DFT results

Task: estimate the r2SCAN shifted to the HSE06 gap result for CsTlRuF6 (Imm2).
Answer: long-wavelength refractive index 1.60, optical dielectric constant 2.55, real part of the complex refractive index at 589 nm 1.62, long-wavelength Δn 0.004, optical birefringence at 589 nm 0.007 and photon energy hν at the 1 per micron onset of direct absorption 2.58 eV